Computed values

AgAlSe$_{2}$O$_{8}$ [#12], under an applied pressure of 2 GPa / GGA-PBEsol / computed band gap: 1.3 eV
TlVF8 [Amm2] / rSCAN (remark: doubtful) / hole mass (harmonic mean over directions): 0.901 m_e
Nb$_{3}$Mo$_{13}$ [#38] / PET-MAD-S 1.6 (machine-learned potential) (remark: without LO-TO splitting) / top optical phonon: 229 cm-1
FeNiLi2 [P4mm] / PET-OMat-S (machine-learned potential) / energy of formation: 0.1 eV/atom
BaSr3SeTe3 [Amm2], -2% biaxial strain in the (010) plane / r²SCAN (remark: doubtful) / mean electron mass: 0.37 m_e
AuZn$_{5}$ [#65] / r²SCAN / reflectance at 589 nm: 83.92 % / extinction coefficient at 589 nm: 5.409 / extinction coefficient at 193 nm: 1.799
Ca$_{6}$Tl$_{2}$O [#225] / r²SCAN / energy of formation: -1.0 eV/atom
TiAl3-type VPt$_{3}$, uniaxial strain ε = -3% along [001] / GGA-PBEsol / density of states within about 0.2 eV of the Fermi level: 0.948 states/eV per atom / mean Fermi velocity: 2.879 10⁵ m/s / spin polarisation near the Fermi level: 15.37 % / largest spin moment on one atom: 0.232 μB / energy relative to the unstrained cell: 8.851 meV/atom / uniaxial stress, positive in tension: -6.647 GPa; vs measured: unstrained VPt3 (phase not stated): ordered moment = 1 μB (for V, 1.7 K, atomically ordered)
1T-tantalum ditelluride [#164] / optB88-vdW / density of states within about 0.2 eV of the Fermi level: 0.642 states/eV per atom / mean Fermi velocity: 4.730 10⁵ m/s
Nb$_{2}$Ti$_{3}$Mo$_{4}$ [#164] / MACE-MPA-0 (machine-learned potential) / energy of formation: -0.1 eV/atom
Ba2Ag4InSn3 [P-4m2] / GGA-PBEsol / density of states within about 0.2 eV of the Fermi level: 0.471 states/eV per atom / shear modulus (Hill average): 17.57 GPa / Young's modulus (Hill average): 47.85 GPa / elastic constant C11: 94.60 GPa / elastic constant C12: 24.40 GPa / elastic constant C13: 49.27 GPa
weberite-type La$_{3}$NbO$_{7}$ [#62], under biaxial strain of -2.4% in the (100) plane / GGA-PBEsol (remark: doubtful) / mean electron mass: 1.58 m_e